decomposition of adsorbed Mo(CO)3 to adsorbed Mo(CO)2 and adsorbed CO on the Mo(111) surface was studied in r2SCAN+rVV10//rev-vdW-DF2 (remark: the same calculation in rev-vdW-DF2 missed its lab check), where its activation energy from the adsorbed reactant equals 0.01 eV.
the reaction Rh(cod)(Cp)* → Rh(Cp)* + cod* on Rh(111) precovered with 5.1 O per nm² (1.57 nm² cell, cod: 1,5-cyclooctadiene) was studied in rev-vdW-DF2 (remark: this method missed its lab check on clean surfaces' barriers; DFT didn't follow the whole path), where its activation energy from the adsorbed reactant equals 1.63 eV.
the H-transfer step from adsorbed CHOH to the Ru(0001) surface, CHOH* → HCO* + H* was studied in RPBE//rev-vdW-DF2, where its activation energy from the adsorbed reactant equals 0.77 eV.